DFT results

* TlGa₉(OH)₁₀F₂₀ in #2, gap: G0W0, wavelength: 589, thickness: 500: G0W0@r²SCAN calculated band gap by G0W0 to which the spectrum is moved 6.64 eV